Computed values

crystal & space group & functional & remark & E_mix (ref. NbRhP and NbRhAs, both Pnma) [meV per atom] \\
\hline
Nb2Rh2AsP & P2_1/m & DFT (LDA) & doubtful: it includes the strain energy of another functional's geometry & -1.396 \\